Calculated properties

| crystal | case | method | remark | initial-state Bader charge of Al (no core hole) [e] | Bader charge of Al with the core hole (hole charge included) [e] |
|---|---|---|---|---|---|
| clean (0001) face of Al2O3 in the alpha phase | surface Al atom (bonded to 3 O, and to Cl of the adsorbate; 0.5 Å above the adsorbate-free surface's top heavy atom) beside reacted Cl2 (split into Cl (on O) and Cl (on Al)), at a coverage of 0.73/nm² | r2SCAN on r2SCAN+rVV10 geometries | other products may be lower | 2.47 | 2.90 |
| (10-10) surface of AlN with one OH group bound to each outermost aluminum atom and one hydrogen atom to each outermost nitrogen atom | surface Al atom (bonded to 4 N; 2.6 Å below the surface's top heavy atom; one of 6 alike) | r2SCAN on r2SCAN+rVV10 geometries | the surface is metastable, as it has a lower form | 2.41 | 2.72 |
| clean RuAl(110) surface | surface Al atom (bonded to 6 Ru and 4 Al, and to Zr of the adsorbate; level with the adsorbate-free surface's top heavy atom) beside intact adsorbed Zr(NMe2)4, at a coverage of 1.00/nm² | r2SCAN on r2SCAN+rVV10 geometries | - | 1.67 | 0.19 |